AgCu₃S₂ (P2₁) by a learned potential, quasi-harmonic to first order, on a structure that the potential relaxed and DFT didn't -> mean linear thermal expansion at 300 K by a learned potential 14.4 10⁻⁶/K, mean linear thermal expansion from 300 to 1000 K by a learned potential 15.2 10⁻⁶/K, mean Grüneisen parameter at 300 K by a learned potential 1.51, thermal pressure coefficient at 300 K by a learned potential 3.70 MPa/K
CaPbTi₂O₆ (Pmc2₁) by DFT-r2SCAN -> net magnetic moment 0.00 μB per atom